Computed values

The etch step (*Si)2(*SiF)SiF + HF(g) → (*Si)(*SiF)SiF2 + *SiH (HF breaking the Si-Si back bond; biaxially strained by +2%) on Si(100)-(2×1), with one F on each dimer atom (1.23 nm² cell) was studied in r2SCAN+rVV10 (remark: this method missed its lab check on barriers), where its reaction barrier measured from the adsorbed initial state equals 1.50 eV, its TS energy relative to isolated reactants equals 1.08 eV and its backward activation energy E$_{a}$,b equals 1.99 eV.
Within r2SCAN+rVV10, the reaction O-SiPh(OMe)2* + H2O + H2O → O-SiPh(OH)(OMe)* + MeOH + H2O (co-reactant's ligand exchange; following O-H* + SiPh(OMe)3 → O-SiPh(OMe)2* + MeOH; the grafted Si is bonded to one O of the surface) on α-cristobalite SiO$_{2}$(101) surface with a single-silanol density of 4.9 nm⁻² (1.63 nm² cell) (remark: this method missed its lab check on barriers; a higher saddle may lie on the way) is found to have an activation energy with respect to the adsorbed reactant of 1.23 eV, an E$_{TS}$ relative to separated reactants of -0.15 eV, a barrier for the back reaction of the adsorbed products of 0.97 eV and a maximum uphill energy along the full pathway through desorption, from any state to any later one of 1.42 eV.
Within r2SCAN+rVV10, the reaction GeH4(g) + Cl* → H* + GeH3Cl(g) (exchange with a surface group; the two bonds swap partners) at a surface Si atom on Si(001)-2x1:Cl containing one Ge atom in the subsurface position right below the reaction site (2.36 nm² cell) (remark: not checked against measurements) is found to have an activation energy with respect to the adsorbed reactant of 1.64 eV, an E$_{TS}$ relative to separated reactants of 1.53 eV, a barrier for the back reaction of the adsorbed products of 1.26 eV and a maximum uphill energy along the full pathway through desorption, from any state to any later one of 1.64 eV.